Calculated properties

Formula	Symmetry	Case	Method	Result
Mg2NiAg3	R-3m	in the Mg2NiCu3 lattice	GGA-PBEsol	density of states within about 0.2 eV of the Fermi level 0.356 states/eV per atom
ZrTa2	Fd-3m	-	LDA	density of states within about 0.2 eV of the Fermi level 1.789 states/eV per atom
Ni2PtCo	P4/mmm	-	SCAN	density of states within about 0.2 eV of the Fermi level 0.886 states/eV per atom; mean Fermi velocity 3.368 10⁵ m/s; spin polarisation near the Fermi level -71.24 %; largest spin moment on one atom 2.196 μB
CoPtSe4	P2/m	-3% uniaxial strain along [010]	rVV10	density of states within about 0.2 eV of the Fermi level 0.419 states/eV per atom; energy relative to the unstrained cell 6.645 meV/atom; uniaxial stress, positive in tension -3.308 GPa
Mg4NiZn3	P4/mmm	-	GGA-PBEsol	density of states within about 0.2 eV of the Fermi level 0.349 states/eV per atom
Cd4SnSe5	I4/mmm	ε_[110] = +2%, uniaxial	GGA-PBEsol	density of states within about 0.2 eV of the Fermi level 0.181 states/eV per atom; energy relative to the unstrained cell 2.325 meV/atom; uniaxial stress, positive in tension 1.709 GPa
Mg4RhCu	I422	+6.75% shear strain between [110] and [001]	HSE	density of states within about 0.2 eV of the Fermi level 0.199 states/eV per atom; energy relative to the unstrained cell 9.385 meV/atom; shear stress 2.507 GPa
Sr2ScAlO6	Fm-3m	-	r²SCAN	density of states within about 0.2 eV of the Fermi level 0.763 states/eV per atom
ZrNiAuAl	P-3m1	-	BEEF-vdW	density of states within about 0.2 eV of the Fermi level 0.545 states/eV per atom
InBSb2	P-4m2	ε_[100] = +2%, uniaxial	vdW-DF-cx	density of states within about 0.2 eV of the Fermi level 0.117 states/eV per atom; energy relative to the unstrained cell 1.938 meV/atom; uniaxial stress, positive in tension 1.185 GPa
SrMgPd2Ga	I-4m2	-	HSE	density of states within about 0.2 eV of the Fermi level 0.385 states/eV per atom
Hf3TaN3	R3m	-	r²SCAN	density of states within about 0.2 eV of the Fermi level 0.385 states/eV per atom
ordered YHfGe0.5Si0.5	P4mm	in the Y2Ti2GeSi lattice	AM05	density of states within about 0.2 eV of the Fermi level 0.842 states/eV per atom
Lu5N4	R-3m	in the Sc5N4 lattice	rVV10	density of states within about 0.2 eV of the Fermi level 0.281 states/eV per atom
V4MoAl	P4/mmm	-	GGA-PBEsol	density of states within about 0.2 eV of the Fermi level 0.801 states/eV per atom; shear modulus (Hill average) 58.75 GPa; Young's modulus (Hill average) 159.7 GPa; elastic constant C11 302.8 GPa; elastic constant C12 143.6 GPa; elastic constant C13 133.0 GPa
Rh5Al	P4/mmm	-	MS1	density of states within about 0.2 eV of the Fermi level 0.968 states/eV per atom
TaCu	Cmcm	-	LDA	density of states within about 0.2 eV of the Fermi level 0.640 states/eV per atom; mean Fermi velocity 4.303 10⁵ m/s
NbRuIrMo	Pmmm	-	r²SCAN	density of states within about 0.2 eV of the Fermi level 0.957 states/eV per atom; mean Fermi velocity 5.393 10⁵ m/s; Drude plasma energy (mean over directions) 7.793 eV; resistivity times mean free path, ρλ (mean over directions) 5.241 10⁻¹⁶ Ω m²
SrPtAl	P-62m	-	vdW-DF3-opt1	density of states within about 0.2 eV of the Fermi level 0.501 states/eV per atom
ordered Si1.5Ge0.5C	I-4m2	+3% (100) biaxial strain	N12	density of states within about 0.2 eV of the Fermi level 0.205 states/eV per atom; mean in-plane stress, positive in tension 4.848 GPa
Ge3Si2C	I-4m2	-	GGA-PBEsol	density of states within about 0.2 eV of the Fermi level 0.055 states/eV per atom; shear modulus (Hill average) 64.18 GPa; Young's modulus (Hill average) 158.1 GPa; elastic constant C11 183.2 GPa; elastic constant C12 44.22 GPa; elastic constant C13 64.21 GPa
BaAlAu2Zn	I-4m2	-	WC	density of states within about 0.2 eV of the Fermi level 0.520 states/eV per atom
Mn2CoAl3	P4/mmm	-	LDA	density of states within about 0.2 eV of the Fermi level 0.471 states/eV per atom; spin polarisation near the Fermi level -26.54 %; largest spin moment on one atom 2.293 μB
MnPtNi4	Cmmm	-	WC	density of states within about 0.2 eV of the Fermi level 1.079 states/eV per atom; spin polarisation near the Fermi level -39.31 %; largest spin moment on one atom 3.338 μB